Calculated properties

crystal	system	theory	remark	result
the aqueous cleavage of the In-O bond of In(OH)2(H2O)-OSn(OH)3 (a cluster model of an oxide of In, Ga, Zn or Sn, such as IGZO or ITO) by water	3 further explicit waters, in pure water, hydrolysis	PBE0-D3(BJ)/SMD//B3LYP-D4	this method missed its lab check; the change with temperature is unreliable; the metal has fewer neighbors than in many solids, so may react far more easily than its film; the metal may hold too few waters; ωB97M-V's barriers on metals are below measured ones; forms with a further bridge, which can be much lower, were left out	log10 of the per-bond transition state theory rate in s⁻¹ at 80 °C in pure H2O 6.4; log10 of the per-bond transition state theory rate in s⁻¹ at 160 °C in pure H2O 7.5
cleavage of the Si–N bond in the cluster model Si(OSiH3)(NH2)2–NHSiH3 of silicon oxynitride by OH⁻ and N(CH3)4⁺ in water	3 further explicit waters, etchant at 1 mol/L, its parts already together, associative path	ωB97M-V/C-PCM//B3LYP-D4	this method missed its lab check; the change with temperature is unreliable; probably overstates the barrier, as another protonated group would leave first; ωB97M-V's Si-N barriers are far below those from measured etch rates	log10 of the per-bond transition state theory rate in s⁻¹ at 80 °C with 1 M preformed etchant complex 2.6
Ti–N bond cleavage in Ti(OH)3-NHTi(OH)3 (a cluster model of an oxidized titanium nitride surface) by HBr in aqueous solution	3 further explicit waters, etchant at 1 mol/L, its parts already together, a path on which the metal first binds the new group	LC-ωPBE-D3(BJ)/SMD//B3LYP-D4	this method missed its lab check; the change with temperature is unreliable; rough, as its top isn't a saddle; the metal has fewer neighbors than in many solids, so may react far more easily than its film; the metal may hold too few waters; ωB97M-V's barriers on metals are below measured ones; forms with a further bridge, which can be much lower, were left out	log10 of the per-bond transition state theory rate in s⁻¹ at 80 °C with 1 M preformed etchant complex 8.4
aqueous cleavage of the Si-C bond of Si(OH)2-CH2 in the ring Si(OH)2CH2(SiH2CH2) (a cluster model of SiC or SiCO) by water	3 further explicit waters, in pure water, direct path with no adduct	PBE0-D3(BJ)/SMD//B3LYP-D4	this method missed its lab check; the change with temperature is unreliable	log10 of the per-bond transition state theory rate in s⁻¹ at 80 °C in pure H2O -6.3; log10 of the per-bond transition state theory rate in s⁻¹ at 160 °C in pure H2O -4.5
attack of HF(aq) that breaks the Si–N bond of SiF3-N(SiH3)2 (a cluster representing silicon nitride)	6 further explicit waters, etchant at 1 mol/L, associative path	r2SCAN-D4/SMD//B3LYP-D4	this method missed its lab check; the change with temperature is unreliable; ωB97M-V's Si-N barriers are far below those from measured etch rates	log₁₀(k_TST/s⁻¹) per bond (80 °C, [etchant] = 1 M) 7.5
aqueous-phase scission of the silicon–oxygen bond in SiF3-OSiF3 (a molecular model for SiO2) by H3PO4	3 further explicit waters, etchant at 1 mol/L, associative path	PBE0-D3(BJ)/SMD//B3LYP-D4	this method missed its lab check; the change with temperature is unreliable	log₁₀(k_TST/s⁻¹) per bond (80 °C, [etchant] = 1 M) 5.8; log₁₀(k_TST/s⁻¹) per bond (160 °C, [etchant] = 1 M) 5.0
aqueous-phase scission of the silicon–oxygen bond in Si(GeH3)3-OH (a molecular model for SiGe) by H3PO4	3 further explicit waters, etchant at 1 mol/L, direct path with no adduct	ωB97M-V/C-PCM//B3LYP-D4	this method missed its lab check; the change with temperature is unreliable	log₁₀(k_TST/s⁻¹) per bond (80 °C, [etchant] = 1 M) 0.3; log₁₀(k_TST/s⁻¹) per bond (160 °C, [etchant] = 1 M) 0.6
hydrolytic cleavage of the germanium–oxygen bond of the SiGe model compound GeH(SiH3)2-OH by H2O in an aqueous medium	3 further explicit waters, in pure water, associative path	r2SCAN-D4/SMD//B3LYP-D4	this method missed its lab check; the change with temperature is unreliable	log10 of the per-bond transition state theory rate in s⁻¹ at 80 °C in pure H2O -2.2; log10 of the per-bond transition state theory rate in s⁻¹ at 160 °C in pure H2O -0.9
the aqueous cleavage of the Ga-N bond of GaCl2(H2O)-NHGa(OH)2(H2O) (a cluster model of GaN) by HCl	3 further explicit waters, etchant at 1 mol/L, its parts already together, a path on which the metal first binds the new group	PBE0-D3(BJ)/SMD//B3LYP-D4	this method missed its lab check; the change with temperature is unreliable; the metal has fewer neighbors than in many solids, so may react far more easily than its film; the metal may hold too few waters; ωB97M-V's barriers on metals are below measured ones; forms with a further bridge, which can be much lower, were left out	log10 of the per-bond transition state theory rate in s⁻¹ at 80 °C with 1 M preformed etchant complex 2.2
the aqueous oxidation of the Si-Ge bond of Si(GeH3)2(OH)-GeH3 (a cluster model of SiGe) by H2SO5	3 further explicit waters, etchant at 1 mol/L, its parts already together, multistep oxidation	ωB97M-V/C-PCM//B3LYP-D4	this method missed its lab check; the change with temperature is unreliable; ωB97M-V's barriers for Ge and SiGe are far above those from measured etch rates	log10 of the per-bond transition state theory rate in s⁻¹ at 80 °C with 1 M preformed etchant complex -1.1; log10 of the per-bond transition state theory rate in s⁻¹ at 130 °C with 1 M preformed etchant complex -0.4
Si(SiH3)3-H + HO2⁻ reaction (aqueous Si-H oxidation, cluster model of Si)	no further explicit waters, etchant at 1 mol/L, multistep oxidation	LC-ωPBE-D3(BJ)/SMD//B3LYP-D4	this method missed its lab check; the change with temperature is unreliable; B3LYP-D4 and ωB97M-V disagree, so the saddle may be misplaced; with so few waters the barrier may be far off	log₁₀(k_TST/s⁻¹) per bond (80 °C, [etchant] = 1 M) -2.1
aqueous cleavage of the Si-B bond of SiF3-BH3⁻ (a cluster model of boron-doped silicon) by HF	3 further explicit waters, etchant at 1 mol/L, associative path	r2SCAN-D4/SMD//B3LYP-D4	this method missed its lab check; the change with temperature is unreliable	log₁₀(k_TST/s⁻¹) per bond (80 °C, [etchant] = 1 M) -4.5
wet-etch cleavage of the B–N linkage in B(NH2)2–NHB(NH2)2 by H3PO4 in aqueous solution, a cluster model for boron nitride	3 further explicit waters, etchant at 1 mol/L, associative path	r2SCAN-D4/SMD//B3LYP-D4	this method missed its lab check; the change with temperature is unreliable; probably overstates the barrier, as another protonated group would leave first	log₁₀(k_TST/s⁻¹) per bond (80 °C, [etchant] = 1 M) 5.7; log₁₀(k_TST/s⁻¹) per bond (160 °C, [etchant] = 1 M) 7.2
wet-etch step in which H3PO4 and H3O⁺ in water jointly break the Si-O bond of the SiO2 cluster model Si(OSiH3)2(OH)-OH	3 further explicit waters, etchant at 1 mol/L, its parts already together, associative path	PBE0-D3(BJ)/SMD//B3LYP-D4	this method missed its lab check; the change with temperature is unreliable	log10 of the per-bond transition state theory rate in s⁻¹ at 80 °C with 1 M preformed etchant complex 0.4; log10 of the per-bond transition state theory rate in s⁻¹ at 160 °C with 1 M preformed etchant complex 0.7
cleavage of Ge–O in Ge(GeH3)3–OGeH3 by H3PO4 (aq.), native Ge oxide cluster model	3 further explicit waters, etchant at 1 mol/L, associative path	ωB97M-V/C-PCM//B3LYP-D4	this method missed its lab check; the change with temperature is unreliable	log₁₀(k_TST/s⁻¹) per bond (80 °C, [etchant] = 1 M) 0.0; log₁₀(k_TST/s⁻¹) per bond (160 °C, [etchant] = 1 M) 0.6
breaking of the Si-Si bond in SiH2(NH2)-SiH3 by OH⁻ in water (silicon-rich nitride modelled as a cluster)	3 further explicit waters, etchant at 1 mol/L, associative path	ωB97M-V/C-PCM//B3LYP-D4	this method missed its lab check; the change with temperature is unreliable	log₁₀(k_TST/s⁻¹) per bond (80 °C, [etchant] = 1 M) 5.5